First-principles data

| compound | space group | method | result |
|---|---|---|---|
| CuHf2Pt9 | P4/mmm | DFT (r2SCAN) | number of electrons in occupied 5d states per Hf atom 2.9; hafnium 5d band centre (filled states only, Fermi level at zero) -3.88 eV; number of electrons in occupied 5d states per Pt atom 8.9; platinum 5d band centre (filled states only, Fermi level at zero) -3.55 eV; number of electrons in occupied 3d states per Cu atom 9.8; copper 3d band centre (filled states only, Fermi level at zero) -1.98 eV |
| BiInS | Pnma | r2SCAN+rVV10 | electron effective mass along c 0.12 m_0; electron effective mass along the b axis 0.13 m_0; electron m* (∥ a) 0.24 m_0 |
| Ga2La2Y | C2/m | DFT (r2SCAN) | shortest Ga–Ga distance 2.62 angstrom; nearest-neighbour bond length d(Y–Ga) 2.98 angstrom; nearest-neighbour bond length d(La–Ga) 3.11 angstrom |
| VCr2Mn | I4/mmm | DFT (r2SCAN) | mean V Bader volume 11.7 Å³; mean Cr Bader volume 13.4 Å³; mean Mn Bader volume 14.4 Å³ |